Computed values

When an O atom (bonded to 1 In, 2 Ga and 1 Zn at 1.87 to 2.19 Å) in amorphous InGaZnO4 (defect-free, quenched sample 6) is calculated with LAK on r2SCAN geometries (remark: such values missed their lab check; a learned potential made the glass; the sign means little, as η is near 1), the ¹⁷O NMR quadrupolar coupling parameter C_Q is 2.00 MHz. We ran r2SCAN+rVV10//rev-vdW-DF2 on the surface dissociation step Al(CH2CHCH2)Cl* + * → Al(CH2CHCH2)* + Cl* on Al/Ir-terminated IrAl(110) (remark: the same calculation in rev-vdW-DF2 missed its lab check) and found that its Ea from the adsorbed reactant is 1.04 eV.